First-principles data

When an O atom (bonded to 2 In and 1 Zn at 1.90 to 2.09 Å) in InGaZnO4 in a low-density amorphous state at 5.24 g/cm³ (defect-free, quenched sample 3) is calculated with LAK on r2SCAN geometries (remark: such values missed their lab check; a learned potential made the glass), the quadrupole coupling C_Q of ¹⁷O is 3.51 MHz.